Computed values

Calculations on the dissociation step H2(a) → 2 H(a) over Ir(211) with a Cp ligand density of 2.2 nm⁻² (slab area 1.82 × 10⁻¹⁴ cm² per cell) with RPBE//rev-vdW-DF2 (remark: the saddle is mainly another motion than the bond's breaking; the clean surface's value is doubtful; the clean surface's cell may differ in width) yield a transition-state energy relative to that on the clean surface, both referenced to the gas phase of -0.03 eV.
With r2SCAN meta-GGA, we obtain for an O atom (bonded to 2 Ga and 2 Zn; to 2 Ga and 1 Zn without the defect; 3.77 Å from the defect) at interstitial H (charge +1; as a hydroxyl; nearest metals Ga at 2.4 Å, Ga at 2.5 Å, Ga at 2.6 Å, Zn at 2.9 Å and Zn at 3.1 Å) in amorphous Ga-Zn mixed oxide with a molar Ga-to-Zn ratio of 1:1 (remark: such values missed their lab check; a learned potential made the glass; includes a lasting rearrangement of the glass) a ¹⁷O quadrupole coupling C_Q (eQV_zz/h) of 3.54 MHz and an electric field gradient asymmetry parameter of 0.41.
Calculations on the reaction Si-Si + H2S → Si-SH + H-Si of one molecule with one Si-Si bond in a-SiC:H with 42 at.% H (modeled as Si40C44H60) (at one 2.4 Å bond picked for a low transition state, with the attacked Si bonded to 3 C and 1 Si, and the leaving Si to 3 C and 1 Si at angles of 96°, 101° and 118° to the bond, in the product) with r2SCAN+rVV10 (remark: the glass is a bond-switching model; other bonds change too) yield a Bader atomic charge Q of the attacked silicon centre of 2.69 e, a Bader charge of the leaving silicon of 2.70 e, a QTAIM charge of the molecule's S atom of -0.56 e and a Bader charge of the transferred hydrogen of -0.75 e.
With r2SCAN+rVV10//rev-vdW-DF2, we obtain for MoO2I2* → MoOI2* + O* on Mo(110) precovered with 14.3 Al/nm² (slab area 1.12 × 10⁻¹⁴ cm² per cell) (remark: the same calculation in rev-vdW-DF2 missed its lab check on clean surfaces' barriers) a transition-state level on the energy profile, with the gas-phase reactant as zero of -4.26 eV and a transition-state energy relative to that on the clean surface, both referenced to the gas phase of 2.29 eV.
Calculations on Sc–O bond cleavage in Sc(OH)2(H2O)-OSc(OH)2(H2O) (a cluster model of Sc2O3) by H2O2 in aqueous solution with the reagent's O–O bond left intact (pathway with the entering group first bound to the metal, at 1 M etchant with 3 more explicit waters) with ωB97M-V/C-PCM//B3LYP-D4 (remark: this method missed its lab check; includes the metal's uptake of water; the metal may hold too few waters; forms with a further bridge, which can be much lower, were left out) yield a G_rel of the reactant complex (RC) at 25 °C, with the infinitely separated reactants set to zero of -92.0 kJ/mol, a G_rel of the 1st TS (forming Sc–O bond, 25 °C, zero at separated reactants) of -83.2 kJ/mol, a free-energy difference at 25 °C (first intermediate, with the bond intact and a non-water entering group attached to the metal, minus separated reactants) of -100.5 kJ/mol, a G_rel of intermediate 2 after coordination of a new non-water ligand to the metal and before bond cleavage (25 °C, reference: separated reactants) of -110.5 kJ/mol, a Gibbs free energy of TS3 (Sc-O bond cleavage) relative to the separated reactants at 25 °C of -72.3 kJ/mol and a relative Gibbs energy of the post-reaction complex (25 °C, separated reactants as zero) of -85.8 kJ/mol.
Calculations on an O atom (neighbours Ga at 1.82 Å (which has 4 O), Ga at 1.84 Å (4 O), Zn at 1.96 Å (3 O); 2.49 Å from the defect) at an O vacancy with one H 2.9 Å away (charge 0; as H on metal; the missing O was bonded to 1 Ga and 3 Zn; the metals nearest to the vacant site are Zn at 1.7 Å, Zn at 1.9 Å, Ga at 3.4 Å, Zn at 3.4 Å and Ga at 3.6 Å) in amorphous Ga-Zn mixed oxide with a molar Ga-to-Zn ratio of 1:2 with HSE06 on r2SCAN geometries (remark: a learned potential made the glass; this form is never the stable one in HSE06) yield an atomic s spin population ρs in the PAW sphere of 0.005 electrons and a spin-up minus spin-down p occupancy of the atom's PAW sphere of 0.023 electrons.
Calculations on SiHCl3 adsorbed on bare GaN(10-10) (coverage 1.01 per nm², reacted: split into SiHCl2 (on Ga and N) and Cl (on Ga), 1 Si-Cl bond opened) with r2SCAN+rVV10 (remark: not checked against measurements; other products may be lower) yield a reactive adsorption energy relative to the gas-phase molecule (negative = exothermic) of -3.16 eV.
Calculations on As on Si's site next to vanadium (V, which isn't a vacancy) on Si's site in 4H-SiC (space group P63mc) (4H polytype, charge +1, spin 1/2, on the hexagonal site of Si and the quasi-cubic site of Si, about Cs symmetry, nucleus: V with 4 C at 1.94 to 2.02 Å, part of the defect and with the most spin) with PBEsol on HSE06 geometries yield a Voronoi atomic spin population ρ of 0.892 electrons.
Calculations on solid C10H20ClN2Sb (SMILES CC(C)(C)[N]1C=C[N](C(C)(C)C)[Sb]1[Cl]) (molecular crystal, space group Pbca, 8 formula units per primitive cell) with rev-vdW-DF2 (remark: this method missed its lab check on differences between like compounds; the crystal's bond lengths may be wrong, to judge by measurements; the molecule's bonding changes as it leaves the crystal; this functional's sublimation energies depend on the pseudopotentials) yield a static energy of sublimation ΔE_sub, phonons and molecular vibrations excluded of 117.0 kJ/mol, a subl. enthalpy (298 K) of 111.5 kJ/mol, an intermolecular cohesive energy (molecules fixed in their crystal conformation) of 128.3 kJ/mol and a monomer relaxation energy E(optimized) − E(crystal geometry) of -11.3 kJ/mol.
Calculations on gaseous WCl5(thf) (name: pentachloro(tetrahydrofuran)tungsten) with G0W0@ωB97X-D3(BJ)//ωB97X-D3(BJ) (remark: not checked against measurements) yield an EB of occupied level 1 (numbered from the HOMO, degenerate levels grouped) of 8.2 eV, an EB of occupied level 2 (numbered from the HOMO, degenerate levels grouped) of 10.5 eV, an EB of occupied level 3 (numbered from the HOMO, degenerate levels grouped) of 10.9 eV, an EB of occupied level 4 (numbered from the HOMO, degenerate levels grouped) of 11.2 eV, an EB of occupied level 5 (numbered from the HOMO, degenerate levels grouped) of 11.5 eV and an EB of occupied level 6 (numbered from the HOMO, degenerate levels grouped) of 11.6 eV.
Calculations on an ordered monolayer of the amine C10H6F17N (R-NH2 → RNH2*, R = 1H,1H,2H,2H-perfluorodecyl) on adsorbate-free Al(111) surface with optB88-vdW on rev-vdW-DF2 geometries (remark: this kind of calculation missed its lab check) yield a most favourable monolayer density in terms of energy per molecule (of 2.42, 2.9 and 3.63) of 2.42 molecules/nm².
With r2SCAN meta-GGA, we obtain for an In atom (bonded to 5 O; to 6 O without the defect; 2.50 Å from the defect) at an O vacancy (charge +2; the missing O was bonded to 2 In and 2 Zn; nearest metals Zn at 2.2 Å, In at 2.5 Å, Zn at 2.6 Å, In at 2.7 Å and Zn at 3.6 Å) in amorphous 3:1:1 indium-gallium-zinc oxide (remark: such values missed their lab check, which had only other elements; a learned potential made the glass) a nuclear quadrupole interaction constant C_Q(¹¹⁵In) of -293 MHz and an electric field gradient asymmetry parameter of 0.61.
Calculations on interstitial Cr in zinc-blende SiGe (space group F-43m) (an ordered alloy, charge +1, spin 5/2, about Td symmetry, nucleus: Si with 4 Ge at 2.39 to 2.47 Å and 1 Cr at 2.51 Å, 2.51 Å from the atom with the most spin, mean of 4 alike) with r2SCAN on HSE06 geometries yield a Voronoi atomic spin population ρ of 0.089 electrons.
With a mean-field microkinetic model on r2SCAN+rVV10//rev-vdW-DF2 (worse than guessing on published processes), we obtain for the Pt(CH3)2(CO)2/(CH3)2NNH2 thermal ALD process for Pt on Pt(111) (doses: 10 Pa for 2 s then 100 Pa for 10 s, with 5 s purges) (remark: this model missed its lab check; the model has no sink for the precursor's carbon, so any that stays limits growth; saturation is unsure, as dense layers rebuild the surface; self-limited growth, with solid C favoured) a net number of Pt atoms deposited per unit area per cycle at 400 °C of 3.5 atoms/nm².
With PBEsol on HSE06 geometries, we obtain for the (Cl(O)–Sc(Zr)) defect complex in baddeleyite (ZrO2) (charge -1, spin 1/2, on the O site with 3 Zr at a mean 2.09 Å, about C1 symmetry, nucleus: Zr with 7 O at 2.03 to 2.30 Å, 4.0 Å from the atom with the most spin) (remark: hardly checked against measurements for such a metal; the orbital term is left out, and may be large; the isotropic part lacks core polarization) a ⁹¹Zr anisotropic hyperfine coupling constant b (A∥ = a + 2b) of 1.24 MHz.
Calculations on the reaction Al-O + NH3 → Al-NH2 + H-O of one molecule with one Al-O bond in vitreous Al3O3N (at one 1.86 Å bond picked as typical, with the attacked Al bonded to 5 O and 1 N, and the leaving O to 3 Al at angles of 129° and 140° to the bond, in the product) with r2SCAN+rVV10 (remark: a learned potential made the glass; other bonds change too) yield a Bader atomic charge Q of the attacked aluminum centre of 2.46 e, a Bader charge of the leaving oxygen of -1.58 e, a QTAIM charge of the molecule's N atom of -1.68 e and a Bader charge of the transferred hydrogen of 0.66 e.
Calculations on the reaction H2O(g) → OH* + H* (dissociative adsorption; OH goes to the Ga atom and H to the As atom) at two bonded surface atoms (bare Ga and bare As) on bare A face of GaAs(111) reconstructed with 2×2 periodicity (slab model with a 1.66 nm² lateral cell) with r2SCAN+rVV10 (remark: not checked against measurements) yield a precursor-state adsorption energy before reaction (negative = bound) of -0.53 eV and an overall reaction energy, from the separated reactants to the product of -0.24 eV.
With HSE06 hybrid DFT, we obtain for Ge on Y's site next to N on O's site in cubic Y2O3 (space group Ia-3) (charge -1, spin 1/2, on the Y site with 6 O at a mean 2.28 Å, about C1 symmetry, nucleus: O with 1 Ge at 1.91 Å and 3 Y at 2.32 to 2.40 Å, 1.91 Å from the atom with the most spin) (remark: this charge is never the stable one) a site-projected net spin of p character (PAW sphere) of 0.059 electrons.
Calculations on the Y(In) defect in wurtzite InN (neutral, defect concentration 1 × 10²⁰ cm⁻³) with r2SCAN + T-matrix and Boltzmann transport (remark: this method missed its lab check) yield a ⟨τph-def⁻¹⟩ at 0.5 THz (IFC perturbation only) of 0.018 ns⁻¹, a ⟨τph-def⁻¹⟩ at 1 THz (IFC perturbation only) of 0.27 ns⁻¹, a ⟨τph-def⁻¹⟩ at 1.5 THz (IFC perturbation only) of 1.3 ns⁻¹, a ⟨τph-def⁻¹⟩ at 2 THz (IFC perturbation only) of 5.0 ns⁻¹, a ⟨τph-def⁻¹⟩ at 3 THz (IFC perturbation only) of 9.0 ns⁻¹ and a ⟨τph-def⁻¹⟩ at 4 THz (IFC perturbation only) of 4.7 ns⁻¹.
With r2SCAN+rVV10, we obtain for O2 adsorbed at the bare (100) facet of TiC (coverage 0.82 per nm², reacted: split into 2 × O (on C and Ti), 1 O-O bond opened) (remark: this method missed its lab check; other products may be lower) a reactive adsorption energy relative to the gas-phase molecule (negative = exothermic) of -5.13 eV.
Calculations on an O atom (bonded to 3 In and 1 Ga; 3.68 Å from the defect) at an O vacancy (charge +2; the missing O was bonded to 2 In and 1 Zn; nearest metals Zn at 2.2 Å, In at 2.3 Å, In at 2.9 Å, Ga at 3.0 Å and In at 3.6 Å) in amorphous In-Ga-Zn oxide (In:Ga:Zn = 10:1:1) with LAK on r2SCAN geometries (remark: such values missed their lab check; a learned potential made the glass) yield a ¹⁷O quadrupole coupling C_Q (eQV_zz/h) of 2.71 MHz.
With ωB97X-D3(BJ), we obtain for the transition state of the gas-phase protolysis Co(EtCp)2 + CH3OH → Co(CH3O)(EtCp) + EtCpH (doublet path; EtCpH: 1-ethylcyclopentadiene) a modulus of the imaginary frequency ω‡ of 1081 cm⁻¹, a Σq_Hirshfeld (atoms of reactant 1) of 0.07 e and a net unpaired spin population on the atoms from the first reactant of 0.99.
Calculations on the (V(Se)–H(i)) defect complex in sphalerite ZnSe (charge +1, atom: Se with 4 Zn at 2.37 to 2.49 Å, 4.0 Å from the defect) with HSE06 ΔSCF on r2SCAN geometries (remark: such values missed their lab check, which had only other elements) yield a Se 3d BE shift vs. pristine crystal of 0.50 eV.
With HSE06 hybrid DFT, we obtain for an O monovacancy near the interface of HfO2-capped, Ga-terminated GaAs(001) (1.1 Å into the amorphous HfO2 from interface 2, the lower cation-terminated (001) face of GaAs against HfO2, at a site bonded to 1 Ga + 2 Hf) (remark: one site in one model) a net spin polarization N↑ − N↓ in charge state +1 of 1 μ_B, a smallest Ga-Hf spacing across the vacancy for defect charge +1 of 3.58 Å and a largest atomic Hirshfeld spin population, on Ga, charge state +1 of 0.35 μ_B.
Calculations on the Pd(C) defect in cubic diamond (C) (charge 0, spin 1, about C3v symmetry, nucleus: C with 4 C at 1.52 to 1.55 Å, 3.87 Å from the atom with the most spin, mean of 3 alike) with DD-PBE0 on HSE06 geometries yield a ¹³C isotropic hyperfine parameter a_iso of 9.97 MHz, a dipolar ¹³C hyperfine coupling constant T (A∥ = a_iso + 2T) of 1.21 MHz and a Voronoi atomic spin population ρ of 0.018 electrons.
Calculations on an O atom (bonded to 2 In and 1 Ga; 3.86 Å from the defect) at an O vacancy (charge +2; the missing O was bonded to 2 In and 1 Ga; nearest metals Ga at 2.1 Å, In at 2.3 Å, In at 3.2 Å, In at 3.2 Å and Zn at 4.0 Å) in low-density a-InGaZnO4 model with ρ = 4.75 g·cm⁻³ with r2SCAN meta-GGA (remark: such values missed their lab check; a learned potential made the glass; includes a lasting rearrangement of the glass) yield a ¹⁷O quadrupole coupling C_Q (eQV_zz/h) of 3.85 MHz and an electric field gradient asymmetry parameter of 0.56.
Calculations on an isolated Zn adatom on Ru(0001) with transition-state theory on PBEsol with r2SCAN+rVV10's prefactor (remark: the same calculation in r2SCAN+rVV10 missed its lab check on barriers; only a scale, as the barrier is under 3 kT) yield a single-path hopping rate in the most favourable direction at 250 °C of 2.1e+11 s⁻¹ and a single-path hopping rate in the most favourable direction at 400 °C of 3.4e+11 s⁻¹.
With HSE06 hybrid DFT, we obtain for Sr on Hf's site next to interstitial Li in monoclinic HfO2 (space group P21/c) (net spin 1 μB at charge 0 and 0 μB at charge -1, in a metastable form at charge -1) (remark: one charge is never the lowest (negative U); the host also self-traps holes; such energies were too low in their lab check) a vertical excitation energy from the VBM to the defect level, initial charge state 0 of 2.64 eV.
Calculations on the homogeneous gas reaction WOCl4 + HCOOH → W(HCOO)(OH)Cl4 (addition route) with r2SCAN-D4//ωB97X-D3(BJ) (remark: not checked against measurements) yield an enthalpy change of the reaction at 298 K of 17.2 kJ/mol.
With PBEsol on r2SCAN geometries, we obtain for K on Si's site in TiSi2 (space group Cmcm) (the lowest of the inequivalent sites) (remark: not checked against measurements) a solution energy of K relative to bulk K and bulk Si of 5.50 eV.
With DFT (PBEsol), we obtain for the band of the skeletal bend at Si bonded to C, two O and Si (mixed with the Si-Si stretch of Si bonded to C, two O and Si; the highest in wavenumber of 3 such; one mode per cell) at the reacting site after the step Si-H* + SiPh(OMe)3 → Si-SiPh(OMe)2* + MeOH on H-terminated Si(100)-(2×1) (one H per dimer atom) (computational cell 1.2 nm² in area) (remark: not checked against measurements; the product may have lower forms; rough, from few k-points) an in-plane infrared intensity Ix + Iy per cell of 23 km/mol.
Calculations on C trapped at a vacancy in Zr (space group P63/mmc) (C next to 6 Zr) with r2SCAN meta-GGA yield a C Bader charge of -2.25 e and a C Bader volume of 14.4 Å³.